Computed values

We ran DFT-HSE06 on RbNa2Sn2Br7 in Imm2, #44 and found that its computed band gap E_g is 1.57 eV.
We ran r2SCAN+rVV10 on Cs3K3Te4Se2 in P-62m, #189 and found that its Cs-site V_zz is 1.50 ×10²¹ V/m², its Cs quadrupolar asymmetry parameter η_Q is 0.50, its magnitude of the Cs quadrupole coupling constant is 0.124 MHz, its highest ν_NQR(Cs) is 0.026 MHz, its K-site V_zz is -0.44 ×10²¹ V/m² and its K quadrupolar asymmetry parameter η_Q is 0.21.
We ran DFT-r2SCAN on Sc5Mo2C7 in Cmmm, #65 and found that its reflectance at a wavelength of 450 nm is 45 %, its reflectance at a wavelength of 550 nm is 44 %, its reflectance at a wavelength of 633 nm is 41 % and its reflectance at a wavelength of 650 nm is 41 %.
When cubic NaTaO3 in Pm-3m is calculated with r2SCAN + spin-orbit coupling, the valence-band spin-orbit splitting Δ_SO is 0.019 eV, the hole-band spin splitting is 0.00 meV, the valence-band spin-splitting coefficient α is 0.00 eV Å, the conduction-band split-off energy is 0.45 eV and the magnitude of the conduction-band spin splitting is 0.00 meV.